Calculated properties

Calculations on NbPt in R3̄m with PET-OMAD-S (machine-learned potential) yield an atomic volume of 16.1 Å³/atom.